Calculations on an O atom (bonded to 2 In, 1 Ga and 1 Zn; 3.98 Å from the defect) at interstitial H (charge -1; as H on metal; nearest metals In at 1.8 Å, In at 1.9 Å, In at 2.6 Å, Zn at 3.2 Å and In at 3.6 Å) in amorphous InGaZnO<sub>4</sub> generated with a cooling rate of 270 K/ps with LAK on r2SCAN geometries (remark: such values missed their lab check; a learned potential made the glass; usually not the lowest form at this charge) yield a C_Q (e²qQ/h) of ¹⁷O of -3.26 MHz.
Calculations on a N<sub>O</sub>-F<sub>O</sub> pair in bixbyite indium(III) oxide (Ia-3) (charge +1, spin 1/2, about C1 symmetry, nucleus: In with 5 O at 2.13 to 2.26 Å and 1 N at 2.20 Å, 2.2 Å from the atom with the most spin) with r2SCAN on HSE06 geometries yield a ¹¹⁵In nuclear quadrupole coupling constant of -83.8 MHz and a net spin within the atom's Voronoi cell of -0.007 electrons.
Calculations on interstitial W in wurtzite GaN (P63mc) (net spin 1 μB at charge +1 and 0 μB at charge 0) with r2SCAN (remark: the same atoms are lower as another defect; from an extrapolated curve; such barriers missed their lab check, and real ones can be far lower) yield a classical barrier for hole capture at charge state 0 (configuration-coordinate diagram) of 1.98 eV.
Calculations on V_O–H complex near the a-HfO<sub>2</sub>/a-In<sub>3</sub>GaZn<sub>2</sub>O<sub>8</sub> interface (distance from interface 2 into the amorphous In<sub>3</sub>GaZn<sub>2</sub>O<sub>8</sub>: 0.5 Å) with HISS (remark: one site in one model; the defect moves or rebonds away from this site; a lower structure may be missing; not checked against measurements) yield a detachment energy of hydrogen as a free atom when the Fermi level lies at the conduction band edge of amorphous In<sub>3</sub>GaZn<sub>2</sub>O<sub>8</sub> of 2.14 eV.
With binary-encounter-Bethe (BEB) theory on Hartree-Fock orbitals with an ωB97M-V threshold, we obtain for gaseous IrMeCl (name: chloro(methyl)iridium) (remark: not checked against measurements; its ionization threshold is unsure; Hartree-Fock's electronic state may differ from DFT's; a ground state's spin is unsure) a σ<sub>ion</sub> (total, electron impact, 70 eV) of 12.0 Å², a σ<sub>ion</sub> (total, electron impact, 100 eV) of 11.7 Å², a σ<sub>ion</sub> (total, electron impact, 200 eV) of 9.27 Å², a σ<sub>ion</sub> (total, electron impact, 500 eV) of 5.46 Å² and a σ<sub>ion</sub> (total, electron impact, 1000 eV) of 3.31 Å².
Calculations on the point defect Fe<sub>i</sub> in 4H-silicon carbide (polytype 4H, defect charge +2, excl. free-carrier scattering, directional avg.) with PBEsol (partly with r2SCAN force constants) + T-matrix and Boltzmann transport (remark: the same calculation in r2SCAN missed its lab check on dopants that give free carriers; the defect's scattering is probably a little low) yield a defect concentration at which κ<sub>latt</sub>(300 K) is 10% below its defect-free value of 6.7e+18 per cm³ and a defect concentration at which κ<sub>latt</sub>(300 K) is 50% below its defect-free value of 9.4e+19 per cm³.
With harmonic transition-state theory on RPBE//rev-vdW-DF2, we obtain for the reaction CH3C* → CH2C* + H* on Ru(0001) a base-10 logarithm of the forward reaction rate constant in s⁻¹ at 200 °C of 6.5, a base-10 logarithm of the forward reaction rate constant in s⁻¹ at 300 °C of 7.5, a base-10 logarithm of the forward reaction rate constant in s⁻¹ at 400 °C of 8.2 and a log10 of the backward rate constant in site⁻¹ s⁻¹ at 300 °C and unit coverages of 8.2.
With DLPNO-CCSD(T)/CBS//B3LYP-D4 plus ωB97M-V/SMD solvation, we obtain for the aqueous cleavage of the Si-N bond of Si(OH)3-NH2 (a cluster model of silicon nitride) by acid hydrolysis with H3O⁺ (4 further explicit waters, etchant at 1 mol/L, associative path) (remark: this method missed its lab check; ωB97M-V's Si-N barriers are far below those from measured etch rates) a Gibbs free energy barrier at 25 °C (largest rise from the reactants or any preceding minimum) of 33.5 kJ mol⁻¹ and a log10 of the per-bond transition state theory rate in s⁻¹ at 25 °C in 1 M etchant of 6.9.
With rev-vdW-DF2//r2SCAN+rVV10, we obtain for the reaction N-H* + GaMe3 → N-GaMe2* + CH4 (first ligand exchange) on AlN(10-10) with NH<sub>2</sub> and H coadsorbed on all surface Al and N sites, respectively (one per site) (0.93 nm² supercell) (remark: not checked against measurements) an energy change on reactant adsorption (adsorbed minus separated) of -0.88 eV, an energy of reaction ΔE<sub>r</sub> (reactants and products both separated) of -0.81 eV, an E(separated products) − E(separated reactants) at the best site found of -1.63 eV and an energy change on going from infinitely separated reactants to surface-bound products, before any desorb of -0.67 eV.
Calculations on the reaction CH2C(O)CHC(O)CHO* + O* → CH2C(O)CHC(O)CO* + OH* on Cu(111) with harmonic transition-state theory on rev-vdW-DF2 (remark: this method missed its lab check on barriers) yield a log10 of the site-normalized forward rate constant in s⁻¹ at unit coverages, 200 °C of 5.6, a log10 of the site-normalized forward rate constant in s⁻¹ at unit coverages, 300 °C of 7.0, a log10 of the site-normalized forward rate constant in s⁻¹ at unit coverages, 400 °C of 8.1 and a log10 of the backward rate constant in site⁻¹ s⁻¹ at 300 °C and unit coverages of 5.7.
Calculations on the gas-phase ion-pair formation e⁻ + Zn(SH) → Zn⁺ + SH⁻ + e⁻ with B2GP-PLYP-D3(BJ)//ωB97X-D3(BJ) (remark: not checked against measurements) yield a thermodynamic threshold energy at 0 K of 8.31 eV.
Calculations on an O atom (bonded to 2 In and 2 Zn; 2.72 Å from the defect) at an O vacancy holding two H (charge +2; as one H on metal and a hydroxyl; the missing O was bonded to 3 In and 1 Zn; nearest metals In at 2.0 Å, Zn at 2.1 Å, In at 2.3 Å, In at 2.7 Å and Ga at 3.1 Å) in a-InGaZnO (In:Ga:Zn = 4:2:3) with HSE06 on r2SCAN geometries (remark: such values missed their lab check; a learned potential made the glass) yield a C_Q (e²qQ/h) of ¹⁷O of 2.71 MHz.
With PBEsol, we obtain for the Σ3 (110) twist grain boundary in diamond-cubic Ge (remark: not checked against measurements) a work of separation of the interface of 1.67 J m-2.
With r2SCAN+rVV10, we obtain for the etch step CF4(g) → CF3 (on 1 Pd) + F (on 3 Pd) (CF4 breaking its C-F bond) on adsorbate-free Pd(111) (1.05 nm² surface cell) (remark: r2SCAN+rVV10's magnetism here may be an artefact) a fluorine-carbon distance in the transition-state geometry, for the bond that breaks of 2.20 Å and a lower bound on the magnitude of the transition-state imaginary frequency of 186 cm^-1.
Calculations on layered hexagonal (held flat) AlN with La on 8.33% of the cation sites, with the dopants confined to every second basal plane (stress-free, Al44La4N48 cell) with r2SCAN+rVV10 yield an average volume per cation of 21.26 Å3 and a lattice constant ratio (c/a) of 1.243.
Calculations on near-interface Si dangling bond (back bonds: 2 N, 1 O) in Si<sub>2</sub>N<sub>2</sub>O on Si(001) (3.4 Å into the amorphous Si2N2O from interface 2, total charge 0, reaction: Si-H + H2O → Si-OH + H2) with r2SCAN + transition-state theory with a kT/h prefactor (remark: one path at one site in one model; not checked against measurements) yield a lg(k<sub>f</sub>/s⁻¹), ZPE-corrected, at 125 °C of -7.5, a lg(k<sub>f</sub>/s⁻¹), ZPE-corrected, at 400 °C of 1.0, a log10(k<sub>reverse</sub> [s⁻¹]) at 125 °C, incl. ZPE of -16.8 and a log10(k<sub>reverse</sub> [s⁻¹]) at 400 °C, incl. ZPE of -4.4.